According to r2SCAN meta-GGA, the (110) surface of Rh₅Sc₃B₂ (space group P4/mbm, #127) has a work function of 3.50 eV.
At the r2SCAN+rVV10 level, the (101̄1) surface of Bi₇Na₃K₃Te₁₄ (space group R3̄, #148) shows a work function of 4.99 eV.
According to r2SCAN+rVV10, the (310) surface of SnPb₄Au₂Pt₄Zr₄Mg (space group I4̄, #82) has a work function of 4.38 eV.
According to r2SCAN+rVV10, the (112̄2) surface of Zn₂GeTe₄ (space group P3̄m1, #164) has a work function of 4.95 eV.